{"formula": "chromium(II) oxide (CrO)", "sg": "No. 131", "xc": "LDA+U", "magnetization M [μ_B/atom]": 0.00}
{"formula": "CrTiCN", "sg": "No. 8", "case": "at 4.5 GPa", "xc": "revPBE", "magnetization M [μ_B/atom]": 0.00}
{"formula": "Ni₃SeO₆", "sg": "No. 146", "case": "+1% biaxial strain in the (10-10) plane", "xc": "HSE06", "remark": "not the ground state", "magnetization M [μ_B/atom]": 0.60}
{"formula": "YRu₃Si₂", "sg": "No. 191", "case": "on the lattice of YRu3Al2", "xc": "revPBE", "magnetization M [μ_B/atom]": 0.04}
{"formula": "AgCrP₂Se₆", "case": "2D sheet, +3.6% uniaxial strain in its plane, at right angles to a shortest lattice vector, other dimensions held", "xc": "PBEsol", "magnetization M [μ_B/atom]": 0.30}
{"formula": "MgV₂O₄", "sg": "No. 141", "xc": "vdW-DF-cx", "magnetization M [μ_B/atom]": 0.00}
{"formula": "HgMn₃Te₄", "sg": "No. 164", "case": "spins ferromagnetic", "xc": "PBE", "magnetization M [μ_B/atom]": 1.37}
{"formula": "IrCo2", "sg": "I4/mcm", "xc": "revPBE", "magnetization M [μ_B/atom]": 1.29}
{"formula": "CuNiF₄", "sg": "No. 65", "case": "-3% uniaxial strain along [100]", "xc": "WC", "magnetization M [μ_B/atom]": 0.31}
{"formula": "ilmenite TiFeO₃", "sg": "No. 148", "case": "+1% uniaxial strain along [0001]", "xc": "PBEsol", "magnetization M [μ_B/atom]": 0.80}
{"formula": "TiCoPtAl", "sg": "No. 47", "case": "-0.8% biaxial strain in the (001) plane", "xc": "PBE", "magnetization M [μ_B/atom]": 0.23}
{"formula": "Fe2Co2Pd3Ni", "sg": "P2/m", "case": "+0.8% biaxial strain in the (001) plane", "xc": "PW91", "magnetization M [μ_B/atom]": 1.44}